First-principles data

At the harmonic transition-state theory on rev-vdW-DF2 level, the reaction CHNH2* → CHNH* + H* on Al/Ir-terminated IrAl(110) (remark: this method missed its lab check on barriers) shows a log₁₀ of the forward rate constant k_f (s⁻¹) at 200 °C of 4.7, a log₁₀ of the forward rate constant k_f (s⁻¹) at 300 °C of 6.1, a log₁₀ of the forward rate constant k_f (s⁻¹) at 400 °C of 7.0 and a log10 of the reverse reaction rate per site in s⁻¹ at unit coverages and 300 °C of 3.0.

According to harmonic transition-state theory on RPBE//rev-vdW-DF2, the reaction Mo(PhEt)2* → Mo(PhEt)* + PhEt* on Mo(110) (PhEt: ethylbenzene) (remark: the path may rise further; only an estimate, as no saddle converged; the reactant is unbound in this method, so this means little) has a log₁₀ of the forward rate constant k_f (s⁻¹) at 200 °C of 1.1, a log₁₀ of the forward rate constant k_f (s⁻¹) at 300 °C of 3.1 and a log₁₀ of the forward rate constant k_f (s⁻¹) at 400 °C of 4.4.